Simulation summary

| formula | symmetry | case | method | remark | result |
|---|---|---|---|---|---|
| strontium hafnium oxide Sr<sub>4</sub>Hf<sub>3</sub>O<sub>10</sub> | I4/mmm | - | B3LYP | - | theoretical energy gap 5.6 eV |
| Fe3Ir | P4/mmm | +3.6% biaxial strain in the (001) plane, other dimensions held | LDA | doubtful | average v<sub>F</sub> 3.108 10⁵ m/s |
| cesium aluminum fluoride Cs<sub>2</sub>AlF<sub>6</sub> | P-3m1 | at 15 GPa | PET-MAD-S 1.6 (machine-learned potential) | - | second-order elastic constant C<sub>44</sub> 37.08 GPa; Hill-averaged Poisson ratio 0.368; longitudinal wave velocity of the polycrystalline aggregate 5.035 km s⁻¹; polycrystalline transverse sound velocity 2.301 km s⁻¹; Debye temperature derived from elastic moduli 324.4 K |
| CsCd<sub>4</sub>N<sub>2</sub>As | P4/mmm | - | r2SCAN | - | power reflection coefficient at 589 nm 32.40 %; index of refraction n for 589 nm light 3.192; imaginary part of the refractive index at 589 nm 1.147; index of refraction n for 193 nm light 1.381; imaginary part of the refractive index at 193 nm 1.440 |